formula	case	theory	remark	change in the vacuum level from the unmodified surface, with potentials aligned deep in the slab [eV]
initially clean anatase TiO2(101) after adsorption of 7.8 HCl/nm²	surface area of 1.16 nm² per cell	r²SCAN+rVV10	a rebuilt layer, which a real surface needn't reach	0.97